Within optB88-vdW//r2SCAN+rVV10, the reaction MoO2(acac)2 → MoO(acac)2* + O* (MoO2(acac)2 = bis(acetylacetonato)dioxomolybdenum) at a full inhibitor layer of bis(dimethylamino)dimethylsilane (bound by SiMe2(NMe2)2 → SiC6H17N2* + ½ H2; 2.0 per nm²) on pristine Mo(110) (1.54 nm² surface unit cell) (remark: not checked against measurements; from a constrained structure, not a true saddle; the inhibitors move aside, over an unknown barrier; the top may be a constrained point on the way into the layer) is found to have a transition-state energy (relative to the separated reactants) of -0.01 eV and a shift of the transition-state energy by the inhibitor (inhibited less uninhibited surface, each at its best site) of 5.65 eV.
Within r2SCAN, an In atom (neighbours O at 2.11, 2.11, 2.13, 2.14 and 2.14 Å; nearest metal Ga at 2.98 Å; 2.37 Å from the defect) at an O vacancy (charge +1; the missing O was bonded to 3 In and 1 Zn; nearest metals In at 2.1 Å, In at 2.3 Å, In at 2.4 Å, Zn at 2.4 Å and Zn at 3.0 Å) in a-InGaZnO4 (remark: not checked against measurements; a learned potential made the glass; it may ionize in a larger cell; this method's Ga and In couplings were 30 to 70% too small in two measured radicals; the isotropic part lacks core polarization; this form is never the stable one in HSE06) is found to have an isotropic ¹¹⁵In hyperfine coupling of 280 MHz, a principal ¹¹⁵In hyperfine value (smallest in size) of 270 MHz, a principal ¹¹⁵In hyperfine value (middle in size) of 270 MHz and a principal ¹¹⁵In hyperfine value (largest in size) of 299 MHz.
Within HSE06, Mg on Si's site next to O on N's site in β-Si3N4 (P63/m) (in its lowest form at each charge) (remark: its two charges lie on unlike sites or axes; not checked against measurements) is found to have a transition level above valence band (0/-1) of 0.54 eV, a pressure coefficient of the transition level's height above the valence band (0/-1) of -3 meV/GPa and a pressure coefficient of the transition level's depth below the conduction band (0/-1) of 16 meV/GPa.
the reaction CH3C(CH)CC(CH)CH3* → CH3C(C)CC(CH)CH3* + H* on Ru(10-11) was studied in r2SCAN+rVV10//rev-vdW-DF2 (remark: the same calculation in rev-vdW-DF2 missed its lab check), where its activation barrier from the adsorbed reactant equals 0.67 eV.
COOH adsorbed on RhAl(110) exposing both Al and Rh atoms was studied in r2SCAN+rVV10//rev-vdW-DF2 (remark: the same calculation in rev-vdW-DF2 missed its lab check), where its formation energy (against H2O(g), CH4(g) and H2(g)) equals 1.19 eV.
Within rev-vdW-DF2//r2SCAN+rVV10, F adatom on OH/H-terminated Si(100)-(2×1) (one of each per dimer, all OH on the same side of the row) (adsorbate surface density 0.85 × 10¹⁸ m⁻²) (remark: not checked against measurements; a bond of the surface opens) is found to have an adsorption energy (negative if bound) of -4.08 eV and an adsorption energy (against half a free F2 molecule) of -2.91 eV.
Within LAK on r2SCAN geometries, SiGe (F-43m) with Ga replacing 3.7% of the Si atoms (8.7×10²⁰ cm⁻³) (ordered alloy, periodic dopants in charge state q = 0, undoped lattice parameters from r2SCAN, w/o SOC) (remark: not checked against measurements) is found to have a calculated band gap of the undoped host of 1.111 eV.
Within HSE06 (partly with r2SCAN force constants) + T-matrix and Boltzmann transport, a Ta substitutional on Ga (Ta_Ga) in gallium phosphide (GaP) (neutral defect with 2 unpaired electrons, concentration 1 × 10²⁰ cm⁻³, T = 300 K, RTA) (remark: the same calculation in r2SCAN missed its lab check; leaves out scattering by the defect's spin or reorientation; from a small supercell, whose images affect the defect strongly) is found to have a phonon frequency (below which 50% of the heat is carried) of 1.4 THz and a phonon mean free path (below which 50% of the heat is carried) of 450 nm.
Within scalar-relativistic ωB97M-V, a free pair of neutral indium and barium atoms (lowest electronic state obtained, classical binary collision, repulsive part of the potential only, energy in the centre-of-mass frame) (remark: not checked against measurements) is found to have a momentum-transfer cross section (at 100 eV) of 5.94 Å², a momentum-transfer cross section (at 300 eV) of 3.72 Å², a momentum-transfer cross section (at 1000 eV) of 2.10 Å² and a momentum-transfer cross section (at 3000 eV) of 1.13 Å².
Within ωB97X-D3(BJ), gaseous Se2⁻ (doublet, anion of: diselenium) is found to have a Se-Se distance of 2.254 Å.
Within harmonic transition-state theory on RPBE//rev-vdW-DF2, the reaction TiBr4* → TiBr3* + Br* on Si-terminated C49-TiSi2(021) (axes a < c < b) (remark: the surface itself rearranges; DFT didn't follow the whole path) is found to have a log10 of the backward rate constant in s⁻¹ (300 °C, per site at unit coverages) of 6.1.
Within HSE06 (partly with r2SCAN force constants) + T-matrix and Boltzmann transport, a Mg substitutional on Ge (Mg_Ge) in zinc-blende Ge0.5Si0.5 (ordered structure, -2 charge state, defect concentration 1×10²⁰ cm⁻³, electron-phonon scattering neglected) (remark: the same calculation in r2SCAN missed its lab check on dopants that give free carriers; the change in the bonds probably reaches beyond the atoms calculated; the real, disordered material conducts heat much less well) is found to have a mean phonon-defect scattering rate from the mass change alone (0.5 THz) of 0.0041 ns⁻¹, a mean phonon-defect scattering rate from the mass change alone (1 THz) of 0.066 ns⁻¹, a mean phonon-defect scattering rate from the mass change alone (1.5 THz) of 0.34 ns⁻¹, a mean phonon-defect scattering rate from the mass change alone (2 THz) of 1.2 ns⁻¹, a mean phonon-defect scattering rate from the mass change alone (3 THz) of 11 ns⁻¹ and a mean phonon-defect scattering rate from the mass change alone (4 THz) of 45 ns⁻¹.